Task: estimate the DFT-PBE result for tetragonal Mo3N4Ta3 in P4mm, no. 99 (under +4.5% shear between [110] and [001]) (remark: doubtful).
Answer: density of states within about 0.2 eV of the Fermi level 0.321 states/eV per atom

Q: What does DFT-r2SCAN give for cubic NiW2 in Fm-3m, no. 225?
A: The density of states within about 0.2 eV of the Fermi level is 1.149 states/eV per atom and the mean Fermi velocity is 4.069 10⁵ m/s.

Q: What does SCAN give for a sheet of PbBi2Se4 (+3% uniaxial strain in its plane, at right angles to a shortest lattice vector)?
A: The mean electron effective mass is 0.12 electron masses.

Task: estimate the DFT-PBE result for monoclinic CuO6Sn2Zn in Cm, no. 8.
Answer: formation energy -1.3 eV per atom